## Br2Cd, free-standing 2D crystal
PET-OMat-S (machine-learned potential) results
remark: without LO-TO splitting
highest optical phonon frequency at Γ: 167 cm^-1

## TiTaRuCu (F-43m), at 2 GPa
MACE-MPA-0 (machine-learned potential) results
remark: without LO-TO splitting
highest optical phonon frequency at Γ: 217 cm^-1

## Br4GeMg4 (P-43m)
PET-OMat-S (machine-learned potential) results
remark: without LO-TO splitting
highest optical phonon frequency at Γ: 253 cm^-1

## CV2 (P-3m1)
PBE results
remark: without LO-TO splitting
highest optical phonon frequency at Γ: 674 cm^-1

## InO7ScSiTi (P1)
MACE-MPA-0 (machine-learned potential) results
remark: without LO-TO splitting
highest optical phonon frequency at Γ: 919 cm^-1

## AgCuS (Cmcm)
PBEsol results
remark: doubtful: it relaxed to a cell whose proportions differ from the given one's by over 8%; without LO-TO splitting
highest optical phonon frequency at Γ: 319 cm^-1

## SnGe8Si (Cm)
PET-OMat-S (machine-learned potential) results
remark: without LO-TO splitting
highest optical phonon frequency at Γ: 361 cm^-1

## CsCl-type AlCo
PBE results
remark: without LO-TO splitting
highest optical phonon frequency at Γ: 327 cm^-1

## CoCl2, sheet, +0.5% uniaxial strain in its plane, at right angles to a shortest lattice vector
MACE-MPA-0 (machine-learned potential) results
remark: without LO-TO splitting
highest optical phonon frequency at Γ: 215 cm^-1

## CdZn3S3Se (Pm), +1.5% biaxial strain in the (001) plane
PBEsol results
remark: without LO-TO splitting
highest optical phonon frequency at Γ: 323 cm^-1

## NbSSe, free-standing 2D crystal
PBE results
remark: without LO-TO splitting
highest optical phonon frequency at Γ: 361 cm^-1

## Hg2S3SeZn2 (P3m1)
SevenNet-l3i5 (machine-learned potential) results
remark: without LO-TO splitting
highest optical phonon frequency at Γ: 303 cm^-1